otherwise chlorine-terminated Si(001)-2×1 surface, reaction Si3H8(g) → Si3H7* + H* (dissociative adsorption) at the two atoms of one dimer (bare Si and bare Si), 2.36 nm² cell
functional: r2SCAN+rVV10
d_TS(Si-Si) for the new bond: 2.91 Å
TS bond length of the new H-Si bond: 1.59 Å
TS bond length of the scissile Si-H bond: 1.74 Å